Simulation summary

| Compound | Symmetry | System | Functional | Remark | Result |
|---|---|---|---|---|---|
| PtCo2Si6 | #71 | (001) face, d_slab = 11.4 Å | DFT (PBEsol) | - | DOS near EF (about ±0.2 eV) 0.463 states/eV per atom |
| Ti2CN | C2/m | (010) surface, 4.5 Å film | DFT (r2SCAN) | - | DOS near EF (about ±0.2 eV) 0.351 states/eV per atom |
| CsCd4As3 | R-3m | - | DFT (LDA) | - | DOS near EF (about ±0.2 eV) 0.047 states/eV per atom |
| MoP | #187 | - | DFT (PBEsol) | - | DOS near EF (about ±0.2 eV) 0.403 states/eV per atom; average band velocity magnitude at EF 6.075 10⁵ m/s |
| IrPtAu2 | #187 | (11-20) face, d_slab = 8.3 Å | DFT (r2SCAN) | doubtful | DOS near EF (about ±0.2 eV) 1.047 states/eV per atom |
| Ti2BC | #11 | (100) face, d_slab = 13.1 Å | DFT (r2SCAN) | - | DOS near EF (about ±0.2 eV) 0.276 states/eV per atom |
| Zr2Fe | #140 | (101) face, d_slab = 10.4 Å | DFT (PBEsol) | - | DOS near EF (about ±0.2 eV) 1.268 states/eV per atom |
| Co2NiSi6 | #139 | - | DFT (LDA) | - | DOS near EF (about ±0.2 eV) 0.248 states/eV per atom |
| TaWGe2Si2 | #12 | (100) face, d_slab = 16.4 Å | DFT (r2SCAN) | - | DOS near EF (about ±0.2 eV) 0.449 states/eV per atom |
| Ra | - | (110) thin film, approx. thickness 11 Å, Hf instead of the outermost Ra | DFT (LDA) | - | DOS near EF (about ±0.2 eV) 2.168 states/eV per atom |
| Cu3Ni | - | (111) thin film, approx. thickness 8 Å, Ag instead of the outermost Cu | DFT (PBEsol) | doubtful | DOS near EF (about ±0.2 eV) 0.384 states/eV per atom |
| TaCo3 | #166 | (0001) face, d_slab = 10.3 Å | DFT (PBEsol) | - | DOS near EF (about ±0.2 eV) 0.914 states/eV per atom; spin polarisation near the Fermi level -56.60 %; maximum site-projected spin moment 1.075 μB |